{"formula": "B₂BaGa₂O₇", "sg": "R32, no. 155", "xc": "LAK", "calculated Eg [eV]": 4.33}
{"formula": "GeMoSi", "sg": "P3₂12, no. 153", "case": "biaxial ε∥ = +1.5%, (11-20) plane", "xc": "HSE06", "calculated smallest valence-to-conduction band gap at the same k-point [eV]": 0.952}
{"formula": "Bi₂O₆PbSr", "sg": "R3, no. 146", "xc": "SevenNet-0 (machine-learned potential)", "atomic volume [Å³ per atom]": 17.0}
{"formula": "TaRhAu", "sg": "I4mm", "case": "-3.6% biaxial strain in the (001) plane", "xc": "LDA", "atomic volume [Å³ per atom]": 15.2}
{"formula": "Te₃Ti", "sg": "P4/mmm, no. 123", "case": "ε_biax = +2% in the (110) plane, all other strains zero", "xc": "SCAN+rVV10", "net spin moment [μB/atom]": 0.49}
{"formula": "AlHgScSe₂Te₂", "sg": "C2, no. 5", "case": "in the unit cell of HgAlGaSe₂Te₂", "xc": "r2SCAN", "harmonic mean of the directional hole effective masses [mₑ]": 1.347}
{"formula": "Ca₃In₂O₆", "sg": "I4/mmm, no. 139", "case": "under 6 GPa", "xc": "PBEsol", "onset of the high-absorption region (α ≥ 10/μm) [eV]": 3.979, "R at 589 nm [%]": 16.13, "n at 589 nm": 2.340, "imaginary part of the refractive index at 589 nm": 0.070, "n at 193 nm": 2.379, "imaginary part of the refractive index at 193 nm": 1.289}
{"formula": "BaCaSe₃Zn", "sg": "P2₁/m, no. 11", "xc": "BLYP+D3", "calculated Eg [eV]": 2.26}
{"formula": "Mn₂NbZr₂", "sg": "Immm, no. 71", "xc": "PET-OMat-S (machine-learned potential)", "bulk modulus [GPa]": 135}
{"formula": "C2H6Hg", "sg": "P21/c", "case": "at 2 GPa", "xc": "r²SCAN+D3(BJ)", "first-shell Hg bond distance (max.) [Å]": 2.098, "volume change [%]": -13.60}
{"formula": "monoclinic fergusonite LuNbO₄", "case": "uniaxial [010] strain of -1%", "xc": "r2SCAN", "harmonic mean of the directional hole effective masses [mₑ]": 1.850, "strain energy [meV atom⁻¹]": 0.811, "uniaxial stress (tension positive) [GPa]": -2.202}
{"formula": "Cu2CoAl2", "sg": "I4/mmm", "xc": "PBEsol+DMFT", "largest persistent d-electron local moment in the paramagnet [μB]": 0.755, "largest instantaneous d-shell magnetic moment [μB]": 1.512, "quasiparticle mass enhancement": 2.101}
{"formula": "Pd₇Sn₃", "sg": "C2/m, no. 12", "case": "biaxial ε∥ = +3%, (001) plane", "xc": "HSE06", "calculated Eg [eV]": 0.00}
{"formula": "Fe₂Ge₂U", "sg": "I4/mmm, no. 139", "case": "uniaxial [001] strain of +2%", "xc": "optPBE-vdW", "density of states within about 0.2 eV of the Fermi energy [states/eV per atom]": 1.143, "near-EF spin polarization [%]": 43.29, "max. atomic spin moment ms [μB]": 1.639}
{"formula": "Au₂GeMgSe₄", "sg": "I-42m, no. 121", "xc": "PET-MAD-S 1.6 (machine-learned potential)", "atomic volume [Å³ per atom]": 25.3}
{"formula": "BaCoSn₃", "sg": "I4mm, no. 107", "xc": "PBEsol+DMFT", "largest persistent d-electron local moment in the paramagnet [μB]": 0.204, "largest instantaneous d-shell magnetic moment [μB]": 1.383, "quasiparticle mass enhancement": 1.302}